First-principles data

[MACE-MPA-0 (machine-learned potential)] RhCoAl2 (P4/mmm), +1.5% uniaxial strain along [100], other dimensions held: lowest zone-center optical phonon frequency (negative if imaginary) = 158.3 cm^-1
[DFT (LDA)] SnPtS4 (C2/m), +2% biaxial strain in the (100) plane, other dimensions held: theoretical bandgap energy = 0.4 eV